Computed values

| compound | method | remark | reaction energy E_rxn, non-interacting separate adsorbates [eV] |
|---|---|---|---|
| Al(CH3)2* + MoCl4* → Al(CH3)2Cl* + MoCl3* on Mo(110) | rev-vdW-DF2 | this method puts whole depositions too far uphill | 0.66 |